Calculated properties

- InAl2PAs2 (space group I-4m2), at 2 GPa: PW91 electron band mass 0.10 m0
- V2SiC (space group P4/mmm, #123): DFT-PBE Debye temperature from elastic wave velocities 616.0 K